DFT results

Q: What does r²SCAN give for KCrO$_{2}$ (#166)?
A: The magnetization M is 0.0 μ_B/atom.